Calculated properties

compound	symmetry	system	functional	remark	result
Cu<sub>3</sub>AuPd<sub>2</sub>(110) slab	P4/mmm	8.6 Å thick film	DFT-r2SCAN	-	electronic density of states near the Fermi level (within about 0.2 eV) 0.274 states/eV per atom
Al<sub>2</sub>Ta<sub>3</sub>	P4/mbm	-	DFT-PBEsol	-	electronic density of states near the Fermi level (within about 0.2 eV) 0.312 states/eV per atom
Ca2PdAu	P21/m	(010) surface, 4.5 Å film	DFT-HSE06	doubtful	electronic density of states near the Fermi level (within about 0.2 eV) 0.455 states/eV per atom
Ni<sub>3</sub>Ba	R-3m	-	r²SCAN+rVV10	-	electronic density of states near the Fermi level (within about 0.2 eV) 0.846 states/eV per atom; average Fermi velocity 3.042 10⁵ m/s
Ta3W4Mo	P4/mmm	(110) surface, 9.0 Å film	r²SCAN+SOC	doubtful	electronic density of states near the Fermi level (within about 0.2 eV) 0.652 states/eV per atom
MgPd6Ga8	R-3	(0001) surface, 10.3 Å film	DFT-HSE06	doubtful	electronic density of states near the Fermi level (within about 0.2 eV) 0.251 states/eV per atom
Ni<sub>2</sub>V<sub>4</sub>P<sub>3</sub>	-	(010)-cut slab, thickness ≈ 10 Å, indexed as {10-10} in the underlying hexagonal cell, Nb substituted for the outermost V	DFT-HSE06	-	electronic density of states near the Fermi level (within about 0.2 eV) 0.457 states/eV per atom
NiPtRu<sub>2</sub>(11-20) slab	R3m	6.7 Å thick film	SOGGA	-	electronic density of states near the Fermi level (within about 0.2 eV) 1.455 states/eV per atom